Simulation summary

## Zr<sub>2</sub>B (I4/mcm)
r²SCAN results
D<sub>calc</sub>: 6.48 g/cm3
formation energy ΔE<sub>cp</sub> relative to the most competing phases: 216 meV per atom
atomization energy per atom: 6.17 eV per atom
N(E<sub>F</sub>): 0.75 per eV per atom

## Er(OH)Se (P21/m)
r2SCAN+rVV10 results
D<sub>calc</sub>: 6.85 g/cm3
formation energy ΔE<sub>cp</sub> relative to the most competing phases: -14 meV per atom